First-principles data

Crystal; System; Method; Remark; Transition level above valence band of amorphous InGaZnO4 (+2/0) [eV]
Cu_Ga with added H near the a-SiO2/a-InGaZnO4 interface; 2.8 Å into the amorphous InGaZnO4 from interface 1; r2SCAN; "one site in one model; the glass itself may hold the carrier; involves a charge at which the stack's own anions bond to each other; not checked against measurements"; 0.10